Simulation summary

Al5C5Y2 (P-6m2) by DFT-PBEsol → crystallographic density Dx 3.90 g/cc, electronic DOS g(EF) 0.17 per eV per atom
20 µm of 4H-B4AsP3, doped to 7e15 cm⁻³ by VASP (mBJ) → electrical breakdown voltage 670 V, E_max at breakdown 1.31 MV/cm, field for an electron ionization rate of 10⁴ cm⁻¹ 1.47 MV/cm
Pt2PbSn (P-6m2) by DFT-r2SCAN → crystallographic density Dx 13.99 g/cc, energy relative to competing phases 25 meV per atom, cohesive energy (E_coh) 4.80 eV per atom, electronic DOS g(EF) 0.39 per eV per atom
Ho2PtRu (Immm) by DFT-r2SCAN (remark: 4f moments left out) → magnetic moment 0.0 μ_B/atom
AcNiGe2 (Cmcm) by DFT-r2SCAN → average volume per atom 21 Å3/atom
WMo7N12 (C2), (112) surface by DFT-r2SCAN → surface energy σ 2.4 J/m²
C: diamond with 1 C and 3 H added, in charge state +1, structure d39f00 by DFT-r2SCAN → energy change from the start -1.33 eV
(102)-oriented LaMgSi surface (Pnma) by DFT-r2SCAN (remark: perhaps lowered by a distortion) → surface energy σ 0.9 J/m²